Simulation summary

Calculations on Ta_Hf–H_i in monoclinic hafnium dioxide (total magnetic moment 0 μB for q = +2 and 1 μB for q = +1, metastable configuration at q = +1) with HISS (remark: one charge is never the lowest (negative U); the pair isn't bound at some charges) yield a mass-weighted displacement ΔQ between the charge states (+2/+1) of 1.30 amu^½ Å and a largest displacement of an atom between the charge states (+2/+1) of 0.12 Å.
Calculations on Se_Si–Ni_i in diamond cubic silicon (Fd-3m, No. 227) (total magnetic moment 0 μB for q = +2 and 1 μB for q = +1) with HISS yield a mass-weighted displacement ΔQ between the charge states (+2/+1) of 1.26 amu^½ Å and a largest displacement of an atom between the charge states (+2/+1) of 0.14 Å.